{"compound": "Si: the Si(001) surface with 2 Br and 1 H added, and 2 Si removed, structure 627d2a", "method": "r²SCAN", "energy from the start [eV]": -3.33}